When Ru3(CO)12 in the solid state (molecular crystal, space group P21/c, 4 formula units per primitive cell) is calculated with rev-vdW-DF2, the average ruthenium–carbon bond length is 1.926 Å, the mean Ru-Ru bond length is 2.885 Å, the nearest O–C distance between neighboring molecules is 3.16 Å, the shortest O···O contact between neighboring molecules is 2.94 Å, the shortest C···C contact between neighboring molecules is 3.59 Å and the nearest Ru–O distance between neighboring molecules is 4.06 Å. When solid Ru(C10H14)(C10H8) (C10H14 has SMILES CC1=CCC2C=CCC1C2, C10H8 has SMILES c1ccc2ccccc2c1) (molecular crystal, space group P21/c, 4 formula units per primitive cell) is calculated with rev-vdW-DF2, the average ruthenium–carbon bond length is 2.229 Å, the nearest C–H distance between neighboring molecules is 2.50 Å, the shortest H···H contact between neighboring molecules is 2.16 Å and the shortest C···C contact between neighboring molecules is 3.38 Å. When solid Ru(C5H4Cl)(C5H5) (C5H4Cl has SMILES Clc1cc[cH-]c1) (molecular crystal, space group P21/c, 8 formula units per primitive cell, hypothetical packing copied from the Fe analogue, an ordered model of a disordered crystal) is calculated with rev-vdW-DF2, the average ruthenium–carbon bond length is 2.183 Å, the nearest C–H distance between neighboring molecules is 2.63 Å, the nearest Cl–H distance between neighboring molecules is 2.75 Å, the shortest H···H contact between neighboring molecules is 2.29 Å and the nearest Ru–C distance between neighboring molecules is 4.14 Å. When solid Ru(C5H4I)(C5H5) (C5H4I has SMILES Ic1cc[cH-]c1) (molecular crystal, space group Pc, 4 formula units per primitive cell, hypothetical packing copied from the Fe analogue) is calculated with rev-vdW-DF2, the average ruthenium–carbon bond length is 2.184 Å, the nearest C–H distance between neighboring molecules is 2.42 Å, the shortest I···I contact between neighboring molecules is 3.76 Å, the shortest C···C contact between neighboring molecules is 3.24 Å and the nearest Ru–C distance between neighboring molecules is 4.20 Å. When solid Ru(C5H4Me)2 (molecular crystal, space group P21/c, 4 formula units per primitive cell, hypothetical packing copied from the Fe analogue) is calculated with rev-vdW-DF2, the average ruthenium–carbon bond length is 2.184 Å, the nearest C–H distance between neighboring molecules is 2.70 Å, the shortest H···H contact between neighboring molecules is 2.18 Å, the shortest C···C contact between neighboring molecules is 3.49 Å and the nearest Ru–C distance between neighboring molecules is 4.33 Å.